Calculated properties

| crystal | symmetry | case | method | remark | result |
|---|---|---|---|---|---|
| the gas-phase dissociative ionization e⁻ + InH2Ph → InHPh⁺ + H + 2 e⁻ | - | - | CCSD(T)//ωB97X-D3(BJ) | not checked against measurements | thermochemical threshold energy at 0 K 9.21 eV |
| a shorted capacitor of tetragonal (P4mm) KNbO3 (001) between Ir-ended IrAl(001) electrodes | - | 17 cation planes thick, ending in NbO2, CsCl-type IrAl strained to fit the film, abrupt single-domain model | LDA on r2SCAN+rVV10 geometries | the same calculation in r2SCAN+rVV10 missed its lab check; the electrode is strained by up to 6.1%; sensitive to the k-mesh; carriers spilled into the film in r2SCAN+rVV10, so barriers and fields reflect a pinned band edge, not the interface; includes any change in the interface's bonding | change in the electron barrier on polarization switching (pointing away from the electrode minus toward it) 0.56 eV |
| hydroxylated monoclinic HfO2(-111), with 2.3 terminal OH and 2.3 bridging OH per nm² | - | C atom (in C9H17HfN2; bonded to H, 2 C and Hf; one of 5 alike) of the adsorbed product of the step O-H* + HfCp(NMe2)3 → O-Hf(C5H5)(NMe2)2* + HNMe2, coverage 0.76 per nm² | r2SCAN+rVV10 | the product may have lower forms | bond length C-H 1.08 Å; shortest bond length C-C 1.40 Å; longest bond length C-C 1.42 Å; bond length C-Hf 2.59 Å; height above the adsorbate-free surface's top heavy atom 2.9 Å |
| aqueous cleavage of the B-N bond of B(NH2)(OH)-NHB(NH2)2 (a cluster model of boron nitride) by HF2⁻ | - | 3 added explicit waters, c(etchant) = 1 mol/L, along the associative path | ωB97M-V/SMD//B3LYP-D4 | this method missed its lab check | gas-phase electronic part of the Gibbs energy barrier at 25 °C 38.5 kJ/mol; continuum solvation part of the Gibbs energy barrier at 25 °C -63.3 kJ/mol; zero-point part of the Gibbs energy barrier at 25 °C 21.6 kJ/mol; thermal enthalpy part of the Gibbs energy barrier at 25 °C -3.5 kJ/mol; entropic (-TΔS) part of the Gibbs energy barrier at 25 °C 59.7 kJ/mol |
| a-Ga-Zn-O (cation ratio Ga:Zn = 1:2) | - | O atom (bonded to 3 Ga at 1.84 to 1.90 Å), defect-free, melt-quenched sample 2 | r2SCAN with semicore states | such values missed their lab check; a learned potential made the glass | quadrupole coupling C_Q of ¹⁷O 4.74 MHz |
| TiAl3 | I4/mmm | F at a vacancy trap on the Al sublattice, most stable of the nonequivalent Al vacancy sites | RPBE on rescaled r2SCAN geometries | not checked against measurements | log10 of the vacancies per host atom needed to trap half of the F (100 °C) -24.1; log10 of the vacancies per host atom needed to trap half of the F (400 °C) -13.7; log10 of the vacancies per host atom needed to trap half of the F (800 °C) -8.9 |
| amorphous In-Ga-Zn oxide (In:Ga:Zn = 1:1:4) | - | O atom (neighbours Ga at 1.82 Å (which has 4 O), Zn at 1.98 Å (4 O), Zn at 1.99 Å (4 O); 2.93 Å from the defect) at an O vacancy holding one H (charge -1; as H on metal; the missing O was bonded to 1 In, 1 Ga and 2 Zn; nearest metals Zn at 1.6 Å, In at 1.6 Å, Zn at 2.1 Å, Zn at 2.4 Å and Ga at 2.9 Å) | LAK on r2SCAN geometries | such values missed their lab check; a learned potential made the glass; it may ionize in a larger cell; metals trap two of the electrons, and in HSE06 such forms are almost never as stable as charge +1; the sign means little, as η is near 1 | quadrupole coupling C_Q of ¹⁷O -3.37 MHz; field-gradient asymmetry η 0.94 |
| AlClF2(ads) → AlF2(ads) + Cl(ads) on NiAl(110) with mixed Al/Ni termination | - | - | r2SCAN+rVV10//rev-vdW-DF2 | this method puts whole depositions too far uphill | reaction energy (each species adsorbed separately) 0.40 eV |
| gas-phase ion-pair process e⁻ + CH2SiH3 → SiH3⁺ + CH2⁻ + e⁻ | - | parent molecule: silylmethyl radical | B2GP-PLYP-D3(BJ)//ωB97X-D3(BJ) | not checked against measurements | thermochemical threshold energy at 0 K 11.59 eV |
| free pair of neutral barium atoms | - | ΔE = E_pair − ΣE_atom, lowest electronic state identified | scalar-relativistic ωB97M-V | not checked against measurements | interaction energy (0.35 Å apart) 10917.1 eV; interaction energy (0.4 Å apart) 7532.9 eV; interaction energy (0.45 Å apart) 5382.7 eV; interaction energy (0.5 Å apart) 3843.8 eV; interaction energy (0.6 Å apart) 2104.0 eV; interaction energy (0.7 Å apart) 1285.4 eV |
| dissociation of adsorbed CH3CCHCH into adsorbed CH2CCHCH and an adsorbed H atom on Si-terminated PtSi(011) (axes b < a < c) | - | - | rev-vdW-DF2 | - | C-H distance in the transition state (breaking bond) 1.59 Å; magnitude of the transition state's imaginary frequency (rigid slab) 784 cm-1; net Bader charge on the adsorbate in the transition state -1.30 e; zero-point correction to the forward barrier -0.17 eV |
| near-interface Si dangling bond with one Ge and two Si back-bonds under HfO2/SiO2 on Si-strained Si0.75Ge0.25(001) | - | 0.5 Å into the Si0.75Ge0.25 from interface 1, the upper (001) face of Si0.75Ge0.25 against SiO2, Fermi level at the VBM of Si0.75Ge0.25, against H2 molecules | r²SCAN | one site in one model; not checked against measurements | formation energy from the H-passivated site (charge +1) 1.40 eV; formation energy from the H-passivated site (charge 0) 1.14 eV; formation energy from the H-passivated site (charge -1) 1.48 eV |
| gaseous FeCp(CO)⁺ | - | quintet, cation of: carbonyl(cyclopentadienyl)iron | ωB97X-D3(BJ) | a ground state's spin is unsure | zero-point energy 2.486 eV |
| clean (110) facet of Mo | - | full inhibitor layer of isopropanol (bound by iPrOH → C3H7O* + ½ H2), 1.54 nm² surface unit cell, packing density 3.9 molecules/nm² | r2SCAN+rVV10 | this method missed its lab check on layers' densities and losses; the full layer's count is a toss-up | mean reaction energy per molecule -1.92 eV; reaction energy of putting back the most weakly held molecule -1.63 eV |
| gaseous Co(allyl)⁻ | - | quartet, anion of: (allyl)cobalt | r2SCAN-D4//ωB97X-D3(BJ) | the doublet is spin-contaminated, so the true gap may differ much; a ground state's spin is unsure | electronic energy of the doublet relative to the quartet 0.26 eV |
| gaseous AlF | - | name: aluminium monofluoride | ωB97M-V//ωB97X-D3(BJ) | - | change in the cation's energy on relaxing from the neutral's geometry -0.06 eV |